First-principles data

With r²SCAN+rVV10, we obtain for the band of the N-H stretch of weakly hydrogen-bonded NH bonded to two Si (2 modes per cell) at the reacting site before the step N-H* + Si(nPr)Cl3 → N-Si(nPr)Cl2* + HCl on β-Si₃N₄(0001) functionalized with NH₂ at 6.0/nm² and NH at 6.0/nm² (1.5 nm² surface cell) (remark: such values missed their lab check in r2SCAN+rVV10; rough for a hydrogen-bonded group) an anharmonic frequency (Morse estimate) of 3222 cm-1.